According to DFT-HSE06, Zr5Te (C2/m) (remark: doubtful: it relaxed to a cell whose proportions differ from the given one's by over 8%) has a density of states N(E) averaged over approximately EF ± 0.2 eV of 0.671 states/eV per atom. According to DFT-HSE06, PdIn (R-3m) has a density of states N(E) averaged over approximately EF ± 0.2 eV of 0.332 states/eV per atom, an average Fermi velocity of 9.962 10⁵ m/s and an energy per atom referenced to the P213 structure of 157.8 meV/atom. According to WC, Ag4CuSi (P4/mmm) has a density of states N(E) averaged over approximately EF ± 0.2 eV of 0.376 states/eV per atom. At the DFT (LDA) level, HfCu4ZnAl2 (P4/mmm) shows a density of states N(E) averaged over approximately EF ± 0.2 eV of 0.302 states/eV per atom. At the rev-vdW-DF2 level, AgTaCu2 (P-6m2) shows a density of states N(E) averaged over approximately EF ± 0.2 eV of 0.546 states/eV per atom and an average Fermi velocity of 5.315 10⁵ m/s. According to DFT-HSE06, NiCu2Sn4 (C2/m) (+2% uniaxial strain along [001]) has a density of states N(E) averaged over approximately EF ± 0.2 eV of 0.285 states/eV per atom. According to optB86b-vdW, TiZrGe (Ima2) has a density of states N(E) averaged over approximately EF ± 0.2 eV of 0.562 states/eV per atom. At the r2SCAN+rVV10 level, FeCr2S4 (C2/m) (under 6 GPa) shows a density of states N(E) averaged over approximately EF ± 0.2 eV of 0.522 states/eV per atom. According to r2SCAN+D3(BJ), Nb2SnSe6 (P-3m1) has a density of states N(E) averaged over approximately EF ± 0.2 eV of 0.494 states/eV per atom. At the HSEsol level, AgSn2 (Fm-3m) ((111) biaxial strain, ε = +1.6%) shows a density of states N(E) averaged over approximately EF ± 0.2 eV of 0.445 states/eV per atom, an average Fermi velocity of 11.19 10⁵ m/s and a mean in-plane stress (negative in compression) of -0.030 GPa. At the r2SCAN+D3(BJ) level, Sc4SSe5 (C2/m) shows a density of states N(E) averaged over approximately EF ± 0.2 eV of 0.060 states/eV per atom. According to DFT-PBEsol, Sc2GeSe (R-3m) (+2.25% shear strain between [0001] and [1-100]) has a density of states N(E) averaged over approximately EF ± 0.2 eV of 0.246 states/eV per atom, an average Fermi velocity of 5.109 10⁵ m/s, a strain energy per atom of 2.207 meV/atom and a shear stress τ of 1.573 GPa.